Crystal  Case  Theory  Remark  Transition level above valence band of monoclinic HfO2 (0/-1) [eV]
O vacancy near the interface of the (001) face of monoclinic HfO2 on amorphous SiO2  0.2 Å into the monoclinic HfO2 from interface 1, at a site bonded to 2 Hf + 1 Si  r2SCAN meta-GGA  one site in one model; the same calculation in HSE06 missed its lab check  4.47